Calculations on O_i near the SiO₂/4H-SiC(112̄0) interface (3.5 Å past interface 1 into the amorphous SiO₂, for q = +1 bound to 1 O + 1 Si, for q = -2 bound to 2 Si) with DFT-r2SCAN (remark: one site in one model; shallow levels aren't counted; its depth differs with its charge) yield a thermodynamically stable charge state with EF at the 4H-SiC valence band maximum of 0.00 e and a most stable charge state when EF lies at the CBM of 4H-SiC of -2 e.